Simulation summary

Within r²SCAN+rVV10, the reaction CH3(g) + H* → CH4(g) (abstraction by a radical) at a surface Si atom on H-terminated Si(111) (in-plane supercell area 1.15 nm²) is found to have a d(C–H) at the TS (bond formed) of 1.87 Å, a d(Si–H) at the TS (bond cleaved) of 1.55 Å and a νi(TS), lower bound of 237 cm-1.